{"formula": "Zn2Sb2O7", "sg": "C2/m", "case": "-1.2% uniaxial strain along [001]", "xc": "r2SCAN50", "calculated energy gap [eV]": 6.87}